Calculated properties

- Si-N bond breaking by H2O (aqueous, Si3N4 cluster model SiF3-NHSiH3), associative reaction in pure water with 2 more waters included explicitly: DLPNO-CCSD(T)/CBS//B3LYP-D4 plus ωB97M-V/SMD solvation (remark: this method missed its lab check; ωB97M-V's Si-N barriers are far below those from measured etch rates) Gibbs energy barrier at 25 °C (largest rise from the reactants or any minimum reached first) 53.7 kJ/mol, log10 of the Eyring rate per bond in s⁻¹ (25 °C, in pure water) 3.4
- aqueous cleavage of the Si-Si bond of SiH(OSiH3)(SiH3)-SiH3 (a cluster model of silicon's native oxide) by acid hydrolysis with H3O⁺, 3 more waters included explicitly, 1 mol dm⁻³ etchant, proceeds directly with no adduct: PBE0-D3(BJ)/SMD//B3LYP-D4 (remark: this method missed its lab check; probably too high, as the hydronium must stay beside the bond) Gibbs energy barrier at 25 °C (largest rise from the reactants or any minimum reached first) 161.0 kJ/mol, log10 of the Eyring rate per bond in s⁻¹ (25 °C, 1 mol/L of etchant) -15.4
- H3PO4-induced splitting of the Si–N bond in a water-solvated silicon nitride cluster (SiF3-NHSiH3), etchant 1 mol dm⁻³, 1 additional explicit solvent water, associative mechanism: DLPNO-CCSD(T)/CBS//B3LYP-D4 plus ωB97M-V/SMD solvation (remark: this method missed its lab check; ωB97M-V's Si-N barriers are far below those from measured etch rates) Gibbs energy barrier at 25 °C (largest rise from the reactants or any minimum reached first) 49.7 kJ/mol, log10 of the Eyring rate per bond in s⁻¹ (25 °C, 1 mol/L of etchant) 4.1
- the aqueous oxidation of the Si-Ge bond of Si(GeH3)2(OH)-GeH3 (a cluster model of SiGe) by H2O2 with NH3, 3 further explicit waters, etchant at 1 mol/L, its parts already together, multistep oxidation: PBE0-D3(BJ)/SMD//B3LYP-D4 (remark: this method missed its lab check; ωB97M-V's barriers for Ge and SiGe are far above those from measured etch rates) Gibbs energy barrier at 25 °C (largest rise from the reactants or any minimum reached first) 71.7 kJ/mol, log10 of the Eyring rate per bond in s⁻¹ (25 °C, 1 mol/L of preassociated etchant) 0.2
- oxidative attack of H2O2 on the In–P bond of the In(OH)2(H2O)–PH2 cluster model of InP in water, 1 M etchant, +6 explicit H2O, multi-step oxidation: ωB97M-V/SMD//B3LYP-D4 (remark: this method missed its lab check; probably too high, as this functional overestimates saddles with a long O-O bond; the metal has fewer neighbors than in many solids, so may react far more easily than its film; the metal may hold too few waters; ωB97M-V's barriers on metals are below measured ones) Gibbs energy barrier at 25 °C (largest rise from the reactants or any minimum reached first) 123.3 kJ/mol, log10 of the Eyring rate per bond in s⁻¹ (25 °C, 1 mol/L of etchant) -8.8
- In(OH)2(H2O)-OIn(OH)2(H2O) + NH2OH(aq) (In–O cleavage, attack via the etchant's O, In2O3 cluster model), 3 additional explicit waters, etchant concentration 1 mol/L, via initial coordination of the entering group to the metal: ωB97M-V/SMD//B3LYP-D4 (remark: this method missed its lab check; the metal has fewer neighbors than in many solids, so may react far more easily than its film; the metal may hold too few waters; ωB97M-V's barriers on metals are below measured ones; forms with a further bridge, which can be much lower, were left out) Gibbs energy barrier at 25 °C (largest rise from the reactants or any minimum reached first) 43.2 kJ/mol, log10 of the Eyring rate per bond in s⁻¹ (25 °C, 1 mol/L of etchant) 5.2
- Ge-Ge oxidation in Ge(GeH3)(SiH3)(OH)-GeH3 (SiGe model cluster) by H2O2(aq), single-step oxidation in 1 M etchant, 3 extra water molecules treated explicitly: ωB97M-V/SMD//B3LYP-D4 (remark: this method missed its lab check; a lower path may exist; ωB97M-V's barriers for Ge and SiGe are far above those from measured etch rates) Gibbs energy barrier at 25 °C (largest rise from the reactants or any minimum reached first) 149.2 kJ/mol, log10 of the Eyring rate per bond in s⁻¹ (25 °C, 1 mol/L of etchant) -13.3, log10 of the second-order Eyring rate constant per bond in L mol⁻¹ s⁻¹ (25 °C, dilute limit) -13.3
- aqueous Si(SiH3)3–Cl + H3O⁺ acid hydrolysis reaction (Si–Cl cleavage, cluster model of Si following a halogen etch), no extra explicit H2O, [etchant] = 1 M, direct route, no adduct: DLPNO-CCSD(T)/CBS//B3LYP-D4 plus ωB97M-V/SMD solvation (remark: this method missed its lab check; with so few waters the barrier may be far off) Gibbs energy barrier at 25 °C (largest rise from the reactants or any minimum reached first) 202.0 kJ/mol, log10 of the Eyring rate per bond in s⁻¹ (25 °C, 1 mol/L of etchant) -22.6
- the aqueous cleavage of the Ge-O bond of Ge(OH)3-OSiH3 (a cluster model of SiGe's oxide) by HF, no further explicit waters, etchant at 1 mol/L, an alternative to the lowest path found, associative path: DLPNO-CCSD(T)/CBS//B3LYP-D4 plus ωB97M-V/SMD solvation (remark: this method missed its lab check) Gibbs energy barrier at 25 °C (largest rise from the reactants or any minimum reached first) 91.7 kJ/mol
- cleavage of the Hf-O bond in HfF3-OSi(OH)3 (a model cluster for Hf silicate) by aqueous H3PO4, 3 additional explicit waters, etchant concentration 1 mol/L, via initial coordination of the entering group to the metal: ωB97M-V/C-PCM//B3LYP-D4 (remark: this method missed its lab check; the metal has fewer neighbors than in many solids, so may react far more easily than its film; the metal may hold too few waters; ωB97M-V's barriers on metals are below measured ones; forms with a further bridge, which can be much lower, were left out) Gibbs energy barrier at 25 °C (largest rise from the reactants or any minimum reached first) 48.1 kJ/mol, log10 of the Eyring rate per bond in s⁻¹ (25 °C, 1 mol/L of etchant) 4.4
- the aqueous cleavage of the Si-Si bond of SiHF2-SiH3 (a cluster model of silicon) by NH2O⁻, 3 further explicit waters, etchant at 1 mol/L, an alternative to the lowest path found, associative path: PBE0-D3(BJ)/SMD//B3LYP-D4 (remark: this method missed its lab check; rough, as a constrained structure stands in for a saddle) Gibbs energy barrier at 25 °C (largest rise from the reactants or any minimum reached first) 45.8 kJ/mol
- the aqueous cleavage of the Si-C bond of Si(OH)F2-CH2SiH3 (a cluster model of SiC or SiCO) by H3PO4, 3 further explicit waters, etchant at 1 mol/L, associative path: PBE0-D3(BJ)/SMD//B3LYP-D4 (remark: this method missed its lab check) Gibbs energy barrier at 25 °C (largest rise from the reactants or any minimum reached first) 156.8 kJ/mol, log10 of the Eyring rate per bond in s⁻¹ (25 °C, 1 mol/L of etchant) -14.7
- wet-etch step in which aqueous HF2⁻ breaks the W-O bond of the WO3 cluster model WO2(OH)-OWO2OH, explicit solvation +1 H₂O, etchant 1 mol·L⁻¹, initial binding of the incoming group at the metal: ωB97M-V/SMD//B3LYP-D4 (remark: this method missed its lab check; the metal has fewer neighbors than in many solids, so may react far more easily than its film; the metal may hold too few waters; with so few waters the barrier may be far off; ωB97M-V's barriers on metals are below measured ones; forms with a further bridge, which can be much lower, were left out) Gibbs energy barrier at 25 °C (largest rise from the reactants or any minimum reached first) 38.4 kJ/mol, log10 of the Eyring rate per bond in s⁻¹ (25 °C, 1 mol/L of etchant) 6.1
- the aqueous cleavage of the Si-H bond of Si(SiH3)3-H (a cluster model of silicon) by HF, no further explicit waters, etchant at 1 mol/L, direct path with no adduct: DLPNO-CCSD(T)/CBS//B3LYP-D4 plus ωB97M-V/SMD solvation (remark: this method missed its lab check) Gibbs energy barrier at 25 °C (largest rise from the reactants or any minimum reached first) 190.5 kJ/mol, log10 of the Eyring rate per bond in s⁻¹ (25 °C, 1 mol/L of etchant) -20.6
- the aqueous cleavage of the Si-Ge bond of Si(GeH3)(OH)2-GeH3 (a cluster model of SiGe) by HF, 6 further explicit waters, etchant at 1 mol/L, associative path: LC-ωPBE-D3(BJ)/SMD//B3LYP-D4 (remark: this method missed its lab check; ωB97M-V's barriers for Ge and SiGe are far above those from measured etch rates) Gibbs energy barrier at 25 °C (largest rise from the reactants or any minimum reached first) 67.4 kJ/mol, log10 of the Eyring rate per bond in s⁻¹ (25 °C, 1 mol/L of etchant) 1.0
- aqueous cleavage of the Si-N bond of SiCl(OH)2-NHSiH3 (a cluster model of nitride with leftover Cl) by HF with H3PO4, associative mechanism, not the lowest pathway located, 3 additional explicit waters, preformed etchant complex at 1 mol/L: LC-ωPBE-D3(BJ)/SMD//B3LYP-D4 (remark: this method missed its lab check; ωB97M-V's Si-N barriers are far below those from measured etch rates) Gibbs energy barrier at 25 °C (largest rise from the reactants or any minimum reached first) 50.5 kJ/mol
- the aqueous cleavage of the Si-O bond of Si(OH)2F-OH by HF2⁻ with NH4⁺, 3 further explicit waters, etchant at 1 mol/L, its parts already together, associative path: r2SCAN-D4/SMD//B3LYP-D4 (remark: this method missed its lab check) Gibbs energy barrier at 25 °C (largest rise from the reactants or any minimum reached first) 30.3 kJ/mol, log10 of the Eyring rate per bond in s⁻¹ (25 °C, 1 mol/L of preassociated etchant) 7.5
- Si–N bond cleavage in the silicon nitride cluster model Si(NHSiH3)2(NH2)-NH2 by HF with H3PO4 in aqueous solution, 3 more waters included explicitly, 1 mol dm⁻³ etchant with its components already associated, proceeds associatively: ωB97M-V/SMD//B3LYP-D4 (remark: this method missed its lab check; ωB97M-V's Si-N barriers are far below those from measured etch rates) Gibbs energy barrier at 25 °C (largest rise from the reactants or any minimum reached first) 37.4 kJ/mol, log10 of the Eyring rate per bond in s⁻¹ (25 °C, 1 mol/L of preassociated etchant) 6.2